| compound | space group | case | functional | density of states within about 0.2 eV of the Fermi level [states/eV per atom] |
|---|---|---|---|---|
| TaNbPt2 | C2/m | biaxial ε∥ = +2.4%, (001) plane | DFT (LDA) | 0.867 |